Calculated properties

Crystal; Case; Functional; Remark; Bonded F–Hf distance [angstrom]; Length of the F-Hf bond to the adsorbed species [angstrom]
F-terminated amorphous HfO2 (6.7 F nm⁻²); "surface F atom (bonded to Hf, and to Hf of the adsorbate; 1.9 Å below the adsorbate-free surface's top heavy atom) beside intact adsorbed HfCp(NMe2)3, θ = 0.84 nm⁻²"; r2SCAN+rVV10; "one small patch, and a learned potential made the glass; the surface is metastable, as it has a lower form"; 2.08; 2.24